First-principles data

r2SCAN ΔSCF gives a vacancy on the oxygen sublattice complexed with a tin-for-gallium substitution (VO–SnGa) in InGaZnO₄ (indium gallium zinc oxide) [No. 10] (Ga and Zn ordered in rows, charge +1, on the O site with 2 Ga at 1.88 to 2.15 Å and 2 Zn at 1.97 Å, atom: Zn with 4 O at 1.96 to 2.23 Å, 2.0 Å from the defect) (remark: such values missed their lab check, which had only other elements) a core-level Zn 2p binding-energy shift (relative to the perfect crystal) of 0.76 eV, an initial-state part of the Zn 2p shift (relative to the perfect crystal) of 1.22 eV and a final-state (screening) part of the Zn 2p shift (relative to the perfect crystal) of -0.46 eV.